Calculated properties

Calculations on Ag1 Cu4 Ni1 Sn2 [Amm2] (+1% equibiaxial strain in (100)) with DFT (PBE) yield a density of states within about 0.2 eV of the Fermi level of 0.390 states/eV per atom.
With DFT (r2SCAN), we obtain for N4 Ti3 Zr1 [Cmmm] a density of states within about 0.2 eV of the Fermi level of 0.415 states/eV per atom.
Calculations on Ge2 Pb1 Si1 [P-4m2] (lattice parameters set to SnSiGe2 values) with revPBE (remark: doubtful) yield a density of states within about 0.2 eV of the Fermi level of 0.066 states/eV per atom.
With DFT (r2SCAN), we obtain for Re1 Se4 Ta1 [P-6m2] a density of states within about 0.2 eV of the Fermi level of 0.574 states/eV per atom, a spin polarisation near the Fermi level of 20.25 % and a largest spin moment on one atom of 0.548 μB.
With DFT (r2SCAN), we obtain for PdGeO2 [R-3m] (+2.4% biaxial strain in the (0001) plane, other dimensions held) a density of states within about 0.2 eV of the Fermi level of 0.587 states/eV per atom and a mean Fermi velocity of 2.658 10⁵ m/s.
Calculations on Ga2NSb [P3m1] with DFT (PBE) yield a density of states within about 0.2 eV of the Fermi level of 0.349 states/eV per atom.
Calculations on Pb1 Si7 [R3m] with DFT (PBEsol) yield a density of states within about 0.2 eV of the Fermi level of 0.149 states/eV per atom.
Calculations on Ag3 Co3 Sn2 [Pmm2] with DFT (PBE) yield a density of states within about 0.2 eV of the Fermi level of 1.051 states/eV per atom, a spin polarisation near the Fermi level of -65.03 % and a largest spin moment on one atom of 1.555 μB.